Al1 Cu2 In1 S2 Se2 (space group C2) by r2SCAN -> theoretical density 4.79 g/cm³, energy above the lowest-energy combination of other phases 46 meV/atom, cohesive energy Ec 3.81 eV per atom
lithium metaarsenate (LiAsO3) (space group R3c) by r2SCAN -> E_f -1.57 eV per atom
In1 Sb1 Te2 (space group R3m) by r2SCAN+rVV10 -> volume per atom 32.7 Å³/atom
Co1 Cu1 (space group P3m1) by r2SCAN (remark: the magnetic order is undecided) -> maximum on-site magnetic moment 1.94 μ_B, magnetization 0.95 T, modulus of the electron spin polarization P(EF) 46 %, ferromagnetic stabilization energy relative to the lowest competing magnetic order 1 meV per magnetic atom